According to PBEsol, Mg4CdZnAs4 (space group Pm) (-1.5% biaxial strain in the (100) plane) has an energy relative to the unstrained cell of 3.157 meV/atom and a mean in-plane stress, positive in tension of -1.595 GPa.
At the LDA level, ordered Si0.5Ge0.5 (space group Pmma) ((010)-plane biaxial strain: +3%, cell clamped out of plane) shows an energy relative to the unstrained cell of 23.47 meV/atom and a mean in-plane stress, positive in tension of 5.644 GPa.